First-principles data

MoP2Ru2Zr [P21/m, No. 11]; DFT-PBEsol; E_f: -0.92 eV/atom
cubic GaN crystal grown at 1400 °C (anion share 1) with doping levels of 10^16.2/cm³ for magnesium and 10^19/cm³ for indium; VASP (PBEsol with hybrid band edges); acceptor level measured from the valence-band edge: 0.127 eV
NaAg2 [Fd-3m]; DFT-r2SCAN; E_f: -0.07 eV/atom
Ba2NbO4 [I4/mmm, No. 139], nonmagnetic calculation; r²SCAN+rVV10; density: 6.43 g/cm^3; cohesive energy per atom: 6.32 eV/atom; DOS at EF: 0.383 per eV per atom
WS2: monolayer WS2 with 3 W removed, structure 7bc212; our DFT code (PBEsol); net change in energy since the start: -1.25 eV
Tl2TaOF5 [Cm]; r²SCAN+rVV10; self-trapping energy EST of a hole: 1.08 eV; separation between the STH level and the top of the valence band: 2.88 eV; hole hopping activation energy Ea: 0.58 eV
rhombohedral CaO4U; DFT-r2SCAN; density: 7.44 g/cm^3; decomposition energy ΔEd (compound minus competing phases): -127 meV/atom; cohesive energy per atom: 6.63 eV/atom; vs observed: density 7.45 g/cm³
K3MnO4 [I-42m, No. 121]; r²SCAN+U; E_f: -1.75 eV/atom